Computed values

Q: What does DFT-PBEsol give for a substitutional oxygen impurity at the carbon site (O_C) (site 2 of 3) in Ti8C5 in R-3m (1/20 substitution)?
A: The substitutional energy is -4.2 eV.

Task: estimate the DFT-PBE result for the (11-20) surface of Al2AsBi in P3m1 (10.7 Å film).
Answer: mean nearest-neighbor separation 2.539 Å, film thickness measured between the outermost atomic centers 9.581 Å and minimum interatomic distance 2.436 Å

Task: estimate the DFT-PBE result for the (1 1 0) face of niobium(III) nitride in I41md (thickness t = 6.1 Å) (remark: doubtful: it includes the strain energy of another functional's geometry).
Answer: surface energy σ 2.8 J m-2

Task: estimate the PBE+D3(BJ) result for a neutral sulfur vacancy defect (Vac_S) (site 3 of 4) in ordered W0.75Mo0.25S2 in Imm2 (24-atom supercell, elemental reference states).
Answer: defect formation energy 3.5 eV

Task: estimate the DFT (LDA) result for a freestanding sheet of cadmium dichloride in R-3m (4 layers thick).
Answer: valence band maximum below the vacuum level 8.2 eV

Q: What does AM05 give for the (10-10) face of NiAs-type chromium monoantimonide (thickness t = 13.5 Å)?
A: The work function Φ is 4.6 eV.

Q: What does DFT-r2SCAN give for a substitutional germanium impurity at the silicon site (Ge_Si) (site 2 of 4) in Pt3TiSi4 in Pm (1/16 substitution)?
A: The near-Fermi-level density of states (DOS, window half-width ≈ 0.4 eV) is 0.441 states/eV per atom.

Q: What does PBE+D3(BJ) give for the (0 1 0) face of ordered Ge0.5Si0.5O2 in Cmmm (thickness t = 15.3 Å)?
A: The CBM depth below vacuum is 5.5 eV.

Task: estimate the DFT-PBE result for a freestanding sheet of ordered InSe0.5S0.5 (remark: doubtful).
Answer: valence band maximum below the vacuum level 6.0 eV

Q: What does DFT (LDA) give for In4NAs2Sb in Pmm2 (remark: doubtful: it includes the strain energy of another functional's geometry)?
A: The E_f is 0.0 eV/atom.

Task: estimate the DFT-PBEsol result for TiHfPbSrO6 in I-4 (remark: doubtful: the cell and its end members may not have kept one structure).
Answer: enthalpy of mixing ΔH_mix from the I4/m end members Sr2HfTiO6 and Pb2HfTiO6 -0.797 meV/atom

Q: What does DFT-PBEsol give for Cd4Mg2SeTe5 in Cm?
A: The D_calc is 5.122 g/cc, the mean nearest-neighbor separation is 2.731 Å, the cell length a is 23.45 Å, the b is 4.540 Å, the lattice constant c is 7.402 Å and the conventional unit-cell parameter β is 90.03 °.

Task: estimate the PBEsol+D3(BJ) result for the (11-20) face of AlBAs2 in R3m (thickness t = 16.7 Å).
Answer: CBM depth below vacuum 4.3 eV

Q: What does DFT-PBE give for the (0 1 0) face of Ga3Pd7 in C2/m (thickness t = 8.2 Å)?
A: The surface energy σ is 1.4 J m-2.

Task: estimate the SevenNet-l3i5 (machine-learned potential) result for aluminum orthoniobate in Cmc21.
Answer: mean atomic volume 13 Å³/atom

Q: What does SCAN give for a substitutional iron impurity at the molybdenum site (Fe_Mo) in ordered W0.5Mo0.5SSe in P-6m2 (25% Fe doping)?
A: The total spin magnetic moment of the cell is 2.063 Bohr magnetons and the maximum local spin moment is 2.493 Bohr magnetons.

Task: estimate the DFT-r2SCAN result for ordered Hf0.25Ti0.75Si in Pmmm.
Answer: near-Fermi-level density of states (DOS, window half-width ≈ 0.4 eV) 0.504 states/eV per atom

Q: What does DFT-PBEsol give for ordered Cd0.5Hg0.5S0.5Se0.5 in P3m1?
A: The cell length a is 4.234 Å, the lattice constant c is 6.924 Å, the D_calc is 6.551 g/cc, the mean nearest-neighbor separation is 2.571 Å and the average distance from Hg to its 4 nearest neighbors is 2.613 Å.

Task: estimate the PBE+D3(BJ) result for a neutral H interstitial in Ga8Se7S in P3m1 (48-atom cell).
Answer: largest displacement of a host atom 0.499 Å

Q: What does PET-OMAD-S (machine-learned potential) give for the (1 0 0) face of ordered Sn0.25Si0.75 in Pmma (H-capped slab of thickness 7.9 Å)?
A: The E_surf with the bulk solid and H2 molecules as reference states is 0.146 J m-2.

Q: What does PBE+D3(BJ) give for the (1 0 0) face of Sr2Li2CTe in Pmn21 (thickness t = 6.2 Å)?
A: The valence band maximum below the vacuum level is 2.0 eV.

Task: estimate the DFT (LDA) result for a neutral antimony antisite on the copper site (Sb_Cu) (site 1 of 2) in permingeatite (Cu3SbSe4) (cell size N_atoms = 32).
Answer: near-Fermi-level density of states (DOS, window half-width ≈ 0.4 eV) 0.403 states/eV per atom

Task: estimate the PET-OMat-S (machine-learned potential) result for a neutral N interstitial in TlInN2 in P3m1 (32-atom cell, from the pure elements).
Answer: defect formation energy 2.7 eV

Task: estimate the DFT-r2SCAN result for the (0 1 0) face of Al2GaAs3 in Imm2 (thickness t = 12.1 Å).
Answer: valence band maximum below the vacuum level 5.5 eV

Task: estimate the DFT (LDA) result for the (11-20) face of ordered Mg0.25Cd0.25Zn0.5O in P3m1 (thickness t = 8.2 Å).
Answer: surface energy σ 1.1 J m-2

Task: estimate the PBEsol+D3(BJ) result for the (11-20) surface of MgZnSe2 in R3m (12.2 Å film).
Answer: CBM depth below vacuum 3.9 eV

Q: What does DFT (LDA) give for a neutral aluminum antisite on the arsenic site (Al_As) (next to 1 Al and 3 B) in BAl3P2As2 in P3m1 (cell size N_atoms = 32) (remark: doubtful: the moment doesn't fit the electron count, so bands are partly filled on this k-mesh)?
A: The total spin magnetic moment of the cell is 1.556 Bohr magnetons and the maximum local spin moment is 0.337 Bohr magnetons.

Q: What does RPBE give for a substitutional aluminum impurity at the germanium site (Al_Ge) in Ba2Ge in Pnma (1/8 substitution) (remark: doubtful)?
A: The total spin magnetic moment of the cell is 0.390 Bohr magnetons and the maximum local spin moment is 0.025 Bohr magnetons.

Q: What does rVV10 give for a neutral Ti vacancy in TiTaRe2 in Fm-3m (32-atom cell, from the pure elements) (remark: doubtful: it includes the strain energy of another functional's geometry)?
A: The defect formation energy is 5.3 eV.

Task: estimate the DFT (LDA) result for the (0001) face of ecandrewsite (zinc metatitanate) (thickness t = 18.4 Å) (remark: doubtful: it includes the strain energy of another functional's geometry).
Answer: surface energy σ 1.0 J m-2

Q: What does DFT-r2SCAN give for ordered W0.5Mo0.5HfS2.5Se1.5 in Pm (remark: doubtful: it includes the strain energy of another functional's geometry)?
A: The E_f is -1.0 eV/atom.

Task: estimate the DFT-r2SCAN result for the (1 0 0) face of NiCoIrSi6 in I4mm (thickness t = 7.7 Å).
Answer: work function Φ 4.9 eV